First-principles data

* MgRu₃Sb₃ (P6̄m2): r2SCAN+rVV10 net moment 0.00 μB per atom
* VMoCoAgZnSi (P1): r²SCAN net moment 0.01 μB per atom
* Cu₄Mg₃Fe₂Al₈Te₂₀ (I4̄2m): r²SCAN net moment 0.00 μB per atom
* Nb3V2Te4 (P2/m): r²SCAN net moment 0.00 μB per atom
* Sn₂RuSe₆ (P2₁/m): r²SCAN net moment 0.00 μB per atom
* CuF (Cmcm): r²SCAN net moment 0.00 μB per atom
* Cu₃GeO₅ (P1̄): r²SCAN net moment 0.03 μB per atom
* NbNi3Se5 (C2/m): r2SCAN+rVV10 net moment 0.03 μB per atom
* Bi₂NiSiS₆ (P1̄): r2SCAN+rVV10 net moment 0.00 μB per atom
* CuSe (P3̄m1): r²SCAN net moment 0.00 μB per atom
* LiAl(SO₃)₂·10H₂O (P1): r2SCAN+rVV10 net moment 0.00 μB per atom
* TiW2O7 (P21): r2SCAN+U+rVV10 net moment 0.00 μB per atom
* HfZr₂C (I4/mmm): r²SCAN net moment 0.00 μB per atom
* PbMg₂O₄ (R3m): r²SCAN net moment 0.00 μB per atom
* YCr (Pm3̄m): r²SCAN net moment 0.00 μB per atom
* ScRu₃Au (P2₁/c): r²SCAN net moment 0.00 μB per atom
* AgZnBSe₃ (C222₁): r2SCAN+rVV10 net moment 0.00 μB per atom
* Li₃Cd₄VS₈ (P4̄): r²SCAN net moment 0.00 μB per atom
* TeO₂F₂ (I4₁md): r²SCAN net moment 0.00 μB per atom
* Zr₂ON₂ (Immm): r²SCAN net moment 0.00 μB per atom
* FeSb₂ (Pnnm): r²SCAN net moment 0.00 μB per atom
* MnFe₄IrGa₂ (Pmm2): r²SCAN net moment 0.00 μB per atom
* ZnGeF₄ (I4̄): r²SCAN net moment 0.00 μB per atom
* BaCuZnGe₂ (I4̄m2): r2SCAN+rVV10 net moment 0.00 μB per atom